Computed values

[DFT (r2SCAN)] Sc2ZnGa5 in P4/mmm: modulus of rigidity = 63 GPa, E = 153 GPa
[DFT (r2SCAN)] CoNiAl2 in P4/mmm, (103) facet: E_surf = 2.3 J m⁻²
[DFT (r2SCAN)] orthorhombic Sr2Si in Pnma, (001) facet: E_vac − E_VBM = 2.5 eV
[DFT (r2SCAN)] BiMg32Nb15O72 in P3: volume = 11 Å³/atom
[DFT (r2SCAN)] MgSnO3 in R32, (01-12) facet: E_vac − E_VBM = 6.3 eV
[DFT (r2SCAN)] Dy2InGe2 in P4/mbm, (110) facet: electron work function = 3.6 eV
[DFT (r2SCAN)] wurtzite-stannite Cu2ZnSiS4, V_S⁰ center: net moment change per monovacancy (ΔM_vac) = 0.00 μB
[r2SCAN+rVV10] Cs2PbTe3 in C2/m, (11-1) facet (remark: perhaps lowered by a distortion): E_surf = 0.2 J m⁻²
[hybrid DFT (HSE06)] Al2SnO5 in Cmcm: volume = 11 Å³/atom
[r2SCAN+rVV10] Y2SnSb in Cmcm, (111) facet: electron work function = 4.0 eV
[r2SCAN+rVV10] LiGdTe2 in R-3m: bulk modulus = 36 GPa
[DFT (r2SCAN)] Lu(ClO4)3·3H2O in P-1: r2SCAN electronic dielectric constant = 2.40